Computed values

Task: estimate the DFT-r2SCAN result for Pd$_3$SrO$_6$ in Cmmm, No. 65 (remark: without LO-TO splitting).
Answer: top optical phonon 629 cm-1

Task: estimate the r²SCAN+rVV10 result for HgGeSe in P2$_1$/m, No. 11 (remark: without LO-TO splitting).
Answer: top optical phonon 174 cm-1

Task: estimate the DFT-r2SCAN result for Nb$_2$CuLaO$_7$Br in P4/mmm, No. 123 (remark: has imaginary modes; without LO-TO splitting).
Answer: top optical phonon 998 cm-1

Q: What does DFT-r2SCAN give for Sr$_3$N$_2$ in R$\bar{3}$, No. 148 (remark: without LO-TO splitting)?
A: The top optical phonon is 411 cm-1.